1. W2CoNi (space group C2/m), (010) surface, 8.3 Å film: HISS N(E) within ~0.2 eV of EF 0.588 states/eV per atom
2. MgZr2Ir3 (space group P4/mmm), (101) surface, 12.4 Å film: DFT-LDA N(E) within ~0.2 eV of EF 0.512 states/eV per atom